| Formula | Space group | Case | Method | r2SCAN Boltzmann-transport lattice thermal conductivity κ_lat at 300 K, averaged over x, y and z, with the mass of one element artificially changed [W/(m·K)] | Largest principal value of the r2SCAN BTE lattice thermal conductivity tensor at 300 K with the mass of one element artificially altered [W/(m·K)] | Lowest directional κL at 300 K (r2SCAN, phonon BTE, mass of one element altered) [W/(m·K)] | Ratio of maximum to minimum directional lattice thermal conductivity at 300 K from the Boltzmann transport equation with r2SCAN and an altered atomic mass for one element | r2SCAN BTE isotope-pure κph at T = 300 K, averaged over directions, with one element assigned a different mass [W/(m·K)] | Mean relative phonon linewidth at 300 K (BTE, r2SCAN, one element's mass changed) [%] |
|---|---|---|---|---|---|---|---|---|---|
| Ga1 O6 Sc3 | R-3 | temperature: 300, mass of: O, mass: 30.0 | Boltzmann equation in r2SCAN, with O's mass set to 30 | 10.99 | 11.24 | 10.48 | 1.07 | 11.01 | 1.28 |